Calculated properties

Compound & Space group & Method & Remark & Result & lab value \\
\hline
tetragonal LaFeSn$_2$ & No. 129 & r²SCAN & - & average volume per atom 26.0 Å^3/atom & - \\
orthorhombic RbCu$_2$TaTe$_4$ & No. 40 & GGA-PBE & - & average volume per atom 33.0 Å^3/atom & - \\
LiMg6CrO8 & P4/mmm & r²SCAN+U & - & magnetization M 0.00 μ_B/atom & - \\
tetragonal ScMnCo$_2$ & No. 123 & r²SCAN & - & site magnetic moment (max.) 3.10 μ_B; net magnetization 0.98 T; magnitude of the spin polarization at the Fermi level 13 %; magnetic energy difference ΔE = E$_{other}$ − E$_{FM}$ (lowest-energy other order) 6 meV per magnetic atom & - \\
TaN2 & C2/m & r²SCAN & - & mass density 11.47 g/cm³; cohesive energy per atom 6.81 eV per atom; Fermi-level density of states 0.009 per eV per atom & - \\
cubic NaTl$_2$MoF$_6$ & No. 225 & r²SCAN & - & site magnetic moment (max.) 1.70 μ_B; net magnetization 0.22 T; magnetic energy difference ΔE = E$_{other}$ − E$_{FM}$ (lowest-energy other order) 0.0 meV per magnetic atom & - \\
monoclinic CrNi$_2$H$_2$ & No. 12 & r²SCAN & - & average volume per atom 7.8 Å^3/atom & - \\
Sr2MnReO6 & P21/c & r²SCAN & - & site magnetic moment (max.) 3.88 μ_B; net magnetization 0.34 T; magnitude of the spin polarization at the Fermi level 7 %; magnetic energy difference ΔE = E$_{other}$ − E$_{FM}$ (lowest-energy other order) 21 meV per magnetic atom & saturation moment per atom 0.28 μB (double perovskite, 4.2 K, at 5 T) \\
monoclinic Lu$_2$O$_2$(SO$_3$) & No. 9 & r²SCAN & - & enthalpy of formation -2.87 eV per atom & - \\
Cr3FeB2 & Fdd2 & GGA-PBE & - & site magnetic moment (max.) 0.32 μ_B; net magnetization 0.06 T; magnitude of the spin polarization at the Fermi level 1 %; magnetic energy difference ΔE = E$_{other}$ − E$_{FM}$ (lowest-energy other order) 1 meV per magnetic atom & - \\
monoclinic Li$_2$UO$_4$ (lithium uranate) & No. 12 & HSE & - & theoretical band gap 3.77 eV & - \\
rhombohedral HgO (mercury(II) oxide) & No. 148 & r²SCAN+rVV10 & - & shear modulus G 8 GPa; tensile modulus 23 GPa & - \\
hexagonal Ba$_3$MnFe$_2$O$_9$ & No. 187 & r²SCAN & - & site magnetic moment (max.) 3.71 μ_B; net magnetization 0.00 T; magnetic energy difference ΔE = E$_{other}$ − E$_{FM}$ (lowest-energy other order) -30 meV per magnetic atom & - \\
cubic MgZn$_2$P$_2$ & No. 216 & HSEsol & - & average volume per atom 19.1 Å^3/atom & - \\
tetragonal CsBF$_4$ (caesium tetrafluoroborate) & No. 137 & r²SCAN & - & theoretical band gap 8.64 eV & - \\
tetragonal K$_2$HgTe$_2$ & No. 139 & r²SCAN+rVV10 & - & average volume per atom 44.5 Å^3/atom & - \\
La3ThPSe5 & P21/m & r²SCAN+rVV10 & - & mass fraction released as Se in the first step 3.7 % & - \\
rhombohedral AgErSe$_2$ & No. 166 & HSE & 4f levels left out & theoretical band gap 2.46 eV & - \\
monoclinic BeB$_2$O$_4$ & No. 7 & r²SCAN & - & average volume per atom 7.0 Å^3/atom & - \\
cubic CsK$_2$YF$_6$ & No. 216 & r²SCAN & - & enthalpy of formation -3.55 eV per atom & - \\
BaMnSiTe4 & I-4 & r²SCAN+rVV10 & - & compression modulus 25 GPa & - \\
tetragonal LiCr$_2$As$_2$ & No. 115 & r²SCAN & - & magnetization M 1.40 μ_B/atom & - \\
orthorhombic InOCl (indium oxychloride) & No. 59 & vdW-DF3-opt2 & - & magnetization M 0.00 μ_B/atom & - \\
orthorhombic V$_3$O$_4$ & No. 43 & r²SCAN+U & - & mass density 5.05 g/cm³; energy relative to the most stable decomposition products 19 meV atom⁻¹; Fermi-level density of states 0.08 per eV per atom & - \\